Compound & Symmetry & System & Theory & Remark & Share of the equilibrium shape on {0001} [%] \\
\hline
CaSi2 & P63/mmc, hexagonal & face: (0 0 1) & r²SCAN & - & 0.0 \\
Hf2Te & P63/mmc, hexagonal & face: (0 0 1) & r²SCAN & with most of the surface rearranged & 23 \\